Task: estimate the GLLB-SC result for PbSnS2 in Pmc21.
Answer: computed direct gap E<sub>g</sub>,dir 1.770 eV

Task: estimate the LAK result for Ho2O2Te in P-3m1.
Answer: total magnetic moment per atom 1.6 μ_B/atom